First-principles data

| Compound | Symmetry | System | Method | Calculated VBM–CBM gap [eV] |
|---|---|---|---|---|
| ZnCo2Lu3 | P4/mmm | on the lattice of Y3Co2Zn | GAM | 0.00 |